First-principles data

a single Ag adatom on Pt(111) under 1.5% of biaxial compression / PBEsol (remark: the same calculation in r2SCAN+rVV10 missed its lab check on metal adatoms) / ΔE_ads from the free atom (negative = exothermic) -2.833 eV
diamond (carbon), O at a substitutional site neighboring O at a substitutional site, q = -1, S = 1/2, approximate Cs symmetry / HSE06 / N↑ − N↓ summed over all C atoms 0.88 electrons / N↑ − N↓ summed over all O atoms 0.12 electrons
clean monoclinic ZrO2(001), ordered monolayer of the phosphonic acid C6H7O3P (R-PO(OH)2 → RPO3H* + H*, R = phenyl, H* on a surface anion) / optB88-vdW on rev-vdW-DF2 geometries (remark: not checked against measurements; the surface may rebuild to a lower form; a small difference, which magnifies errors; at one density or more, includes a rearrangement of the surface; at one density or more, protons moved, so the layer isn't quite the equation's product) / reaction energy ΔEr per molecule inserted into the monolayer (from 2.48 to 3.73 molecules/nm², negative if downhill) -3.2 eV
P vacancy (V_P) near the heterojunction of pseudomorphic In0.5Ga0.5P with GaAs(001), 3.5 Å deep in In0.5Ga0.5P from interface 1, site coordinated by 2 Ga and 2 In / HSE06 (remark: one site in one model; this method missed its lab check) / thermodynamic charge transition level ε(+1/0) referenced to the GaAs valence band maximum 0.83 eV / (+1/0) charge transition level below the CBM of GaAs 0.42 eV / thermodynamic charge transition level ε(+1/0) referenced to the In0.5Ga0.5P valence band maximum 1.18 eV / (+1/0) charge transition level below the CBM of In0.5Ga0.5P 0.58 eV / thermodynamic charge transition level ε(0/-1) referenced to the GaAs valence band maximum 0.85 eV / (0/-1) charge transition level below the CBM of GaAs 0.40 eV
(0001) face of beta-Si3N4 carrying 6.0 NH2 sites and 6.0 NH sites per nm², band of the Si-N stretch of NH2 bonded to Hf and Si (the lower in wavenumber of 2 such; 2 modes per cell) at the reacting site before the step N-HfCl2(NH2)* + NH3 → N-HfCl(NH2)2* + HCl (earlier: HfCl4 binds at N-H and loses Cl as HCl, then NH3 replaces the grafted group's Cl with NH2, releasing HCl), 1.5 nm² supercell / rev-vdW-DF2 (remark: such values missed their lab check in r2SCAN+rVV10; less sure, as it couples to atoms that were held) / mean harmonic wavenumber weighted by IR intensity 748 cm⁻¹
(100) slab in vacuum with 6 cation layers cleaved from bulk α-PbO2-type TiO2 (space group Pbcn), top and bottom surfaces each with 1 H2O added per 27 Å², Miller indices of the 4.5 × 5.5 × 4.9 Å cell / one-shot HSE06 on r2SCAN+rVV10 orbitals and geometries (remark: not checked against measurements; sensitive to the arrangement of H; the k-mesh can miss a band edge) / ionisation energy (mean of both faces) 8.09 eV
CH3CH(CH3)NCHCHNC(CH3)CH3 + O → CH3CH(CH3)NCHCNC(CH3)CH3 + OH reaction with all species adsorbed on Ni(111) / harmonic transition-state theory on rev-vdW-DF2 (remark: this method missed its lab check on barriers) / log10(kf/s⁻¹) at 200 °C, per site at unit coverages 4.1 / log10(kf/s⁻¹) at 300 °C, per site at unit coverages 5.8 / log10(kf/s⁻¹) at 400 °C, per site at unit coverages 6.9 / log10 of the reverse rate constant in s⁻¹ at 300 °C, per site at unit coverages 5.0
clean GaN(10-10), etch step *GaBr + HBr(g) → *GaBr-Br + H (on 1 N), where Br is shared with Ga (HBr splitting its H-Br bond; once the site has reacted with 1 HBr), 0.99 nm² supercell / HSE06-D3(BJ)//r2SCAN+rVV10 (remark: not checked against measurements; other bonds change too; the product isn't quite the equation's) / ΔE_rxn from isolated reactants to product -2.84 eV
bilayer of PtSSe (S-Pt-Se from the bottom) in AbC CbA stacking, atomic planes listed from the bottom, A/B/C for anions and a/b/c for cations / optB86b-vdW (remark: not checked against measurements) / dipole potential step (upper vacuum relative to lower vacuum) 1307.8 mV
Si(110) surface with each topmost Si atom bonded to one H atom, etch step F2(g) → F (on the site's neighbour Si) + F (on the site's own Si), with the surface's Si-Si parted (the first reaction of F2 near the Si-Si back bond of (*Si)(*SiH)SiF2; once the site has reacted with 1 HF), 1.25 nm² supercell / HSE06-D3(BJ)//r2SCAN+rVV10 with a CCSD(T) cluster correction (remark: r2SCAN+rVV10 missed its lab check on barriers; another bond may react more easily; its electronic state is in doubt; the saddle may be that of another motion) / activation barrier relative to the adsorbed reactants 0.01 eV / TS energy relative to isolated reactants -0.06 eV / reverse activation barrier 7.60 eV / largest energy rise from any state to a later one on the reaction profile (overall barrier) 0.01 eV
AlN(10-10), with one OH on each top Al and one H on each top N, band of the O-H stretch of weakly hydrogen-bonded OH bonded to Al (4 modes per cell) at the reacting site before the step O-H* + MoO2Cl2 → O-MoO2Cl* + HCl, 0.9 nm² cell / r2SCAN+rVV10 / mean harmonic wavenumber weighted by IR intensity 3752 cm⁻¹ / harmonic frequency ω of the deuterated analog (D for H) 2732 cm⁻¹
(-111) facet of monoclinic HfO2 hydroxylated to 2.3 terminal and 2.3 bridging OH sites per nm², band of the bend of OH bonded to two Hf (the higher in wavenumber of 2 such; one mode per cell) at the reacting site before the step OH* + MeSO3H → O3SMe* + H2O, 1.3 nm² supercell / rev-vdW-DF2 (remark: such values missed their lab check in r2SCAN+rVV10) / harm. freq. 1080 cm⁻¹